Calculated properties

Na2GeSe3 [Cmc21]
functional: r2SCAN+rVV10, without spin-orbit coupling, at 300 K
conduction-band density of states effective mass: 0.79 m₀
hole DOS mass: 2.07 m₀

BiSc4NdSb4 [I4/m]
functional: DFT-r2SCAN
remark: 4f moments left out
net magnetization: 0.00 μB/atom

3C-SiC [F-43m]
functional: DFT-r2SCAN
weighted surface energy γ̄ (Wulff shape): 3.26 J/m2
surface area fraction of the dominant form on the equilibrium crystal shape: 85 %
equilibrium crystal shape (ECS) flatness: 1
elongation of the Wulff shape: 1
degree of sphericity of the equilibrium crystal habit: 0.93
E_f of a 5 nm nanoparticle: -0.029 eV atom⁻¹
measured: SiC (phase not stated): mean surface energy 2.8 J/m² (ceramic)

ThCeO4(01-12) [R-3m]
functional: r2SCAN+rVV10
valence band maximum below the vacuum level: 6.29 eV

zinc-blende GaN
functional: DFT-HSE06
computed band gap: 3.00 eV
measured: band gap 3.3 eV (zincblende, 0 K)

Ti2CN(110) [P4/nmm], slab: large
functional: BEEF-vdW, on RPBE's structures
ΔE_ads of H* (DFT, BEEF-vdW): 0.08 eV

TiTa2O7 [P-1], (001) surface
functional: DFT-r2SCAN
surface energy σ: 0.65 J/m2

MnPaSi [Pnma]
functional: DFT-r2SCAN
formation energy: -0.47 eV atom⁻¹

Pt2Ti7C6 [P-3m1]
functional: DFT-r2SCAN
net magnetization: 0.00 μB/atom

Cd2Ca3As2Se2 [R-3m]
functional: G0W0 with spin-orbit coupling
computed band gap: 2.06 eV

Pd2Mo [Immm]
functional: DFT-r2SCAN
mean atomic volume: 14.8 Å³ per atom

Hf3C2Te [P63/mmc]
functional: DFT-r2SCAN
formation energy: -0.97 eV atom⁻¹

Cu2Te3 [C2/m]
functional: r2SCAN+rVV10
ρ_calc: 7.39 g/cm³
ΔE vs. competing phases: 54 meV atom⁻¹
energy of cohesion: 3.16 eV atom⁻¹
DOS(E_F): 0.38 per eV per atom

SrBa2Ge2Si2Se [Ima2]
functional: r2SCAN+rVV10
ρ_calc: 4.56 g/cm³
ΔE vs. competing phases: 17 meV atom⁻¹
energy of cohesion: 4.35 eV atom⁻¹

NaGdZn6Ni12O32 [Cm]
functional: r2SCAN+U
modulus of elasticity in shear: 52 GPa
Young's modulus: 141 GPa

Nb2Lu6C7(100) [Fm-3m]
functional: DFT-r2SCAN
surface energy σ: 1.33 J/m2